We ran r2SCAN+rVV10 with HSE06 band edges on R-3m Sb(0001) on R3m InGaZnO4(11-20) (remark: this method failed a lab check: a barrier's change between two metals on one substrate) and found that its electron barrier is 0.59 eV and its hole barrier is 2.40 eV.

When Ni2Si on Si(111), with segregated Hf is calculated with r²SCAN, the interface energy is 0.29 J/m².

When the I-42d silver gallium selenide (110)/I-42d magnesium germanium phosphide (110) interface is calculated with HSE (remark: not checked against measurements), the valence offset (film less substrate) is 0.06 eV and the conduction offset (film less substrate) is -0.62 eV.

When ruthenium(10-10)/1L MoSSe (Se side down) is calculated with r2SCAN+rVV10, the unrelaxed work of separation is 1.460 J/m², the spacing is 2.29 Å, the work function of the contact is 4.846 eV and the change of vacuum level on adding the sheet is 0.404 eV.